First-principles data

* AcUS4 (C2/c, monoclinic): hybrid DFT (HSE06) calculated direct gap Eg^dir 2.36 eV
* Sc2RuSi2 (P4/mbm, tetragonal): DFT (r2SCAN) shortest Si–Si distance 2.40 angstrom, NN Ru–Si separation 2.50 angstrom, NN Sc–Si separation 2.67 angstrom
* Sc2Se3 (R-3c): DFT (r2SCAN) volume 24 Å^3/atom
* Ba2AsS3Br (Pnma, orthorhombic): r2SCAN+rVV10 mean Ba Bader volume 26.5 Å³, mean As Bader volume 20.8 Å³, mean S Bader volume 29.4 Å³, mean Br Bader volume 37.6 Å³
* CaLa3VO8 (Cmcm, orthorhombic): DFT (r2SCAN) unsigned quadrupole coupling constant (QCC) of V 3.58 MHz, highest V NQR frequency 0.754 MHz
* Cs3VF6 (P21/c, monoclinic): r2SCAN+U electron DOS effective mass 16 m₀, effective density of states in the conduction band at 300 K 1.7e+21 cm^-3, gap to the next-higher conduction band in the same spin channel 0.00 eV, absolute energy difference between the majority- and minority-spin conduction band edges 1.22 eV, mdh* 27 m₀, effective DOS Nv (T = 300 K) 3.6e+21 cm^-3
* GdPd2Si (Pnma, orthorhombic): DFT (r2SCAN) elastic modulus c11 179 GPa, elastic modulus c12 109 GPa, elastic modulus c13 100 GPa, elastic modulus c22 225 GPa, elastic modulus c23 93.7 GPa, elastic modulus c33 181 GPa
* RbCu2I3 (Cmcm, orthorhombic): r2SCAN+rVV10 CBM effective mass 0.28 m₀
* MnAlTe4 (P2/m, monoclinic): r2SCAN+rVV10 electric field gradient (EFG) Vzz at manganese nuclei 0.64 ×10²¹ V/m², Mn quadrupolar asymmetry parameter ηQ 0.17, unsigned quadrupole coupling constant (QCC) of Mn 5.09 MHz, highest Mn NQR frequency 1.52 MHz, electric field gradient (EFG) Vzz at aluminum nuclei -0.37 ×10²¹ V/m², Al quadrupolar asymmetry parameter ηQ 0.42
* YCrAl5 (P4/mmm, tetragonal): DFT (r2SCAN) unscreened plasma frequency 4.95 eV, root-mean-square Fermi velocity 6.98 ×10⁵ m/s, bulk resistivity × electron mean free path 14.8 ×10⁻¹⁶ Ω m², ħω_p,min 4.62 eV, maximum Drude plasma frequency 5.56 eV, resistivity–mean free path product along the best axis 11.8 ×10⁻¹⁶ Ω m²
* CaMg2Ga2 (C2/m): DFT (r2SCAN) mean net atomic charge of Ca from Bader analysis 1.36 e, mean net atomic charge of Mg from Bader analysis 0.99 e, mean net atomic charge of Ga from Bader analysis -1.67 e
* Mn2VAl (P4/mmm, tetragonal): DFT (r2SCAN) unscreened plasma frequency 3.94 eV, root-mean-square Fermi velocity 5.65 ×10⁵ m/s, bulk resistivity × electron mean free path 19.2 ×10⁻¹⁶ Ω m², ħω_p,min 3.73 eV, maximum Drude plasma frequency 4.34 eV, resistivity–mean free path product along the best axis 16.3 ×10⁻¹⁶ Ω m²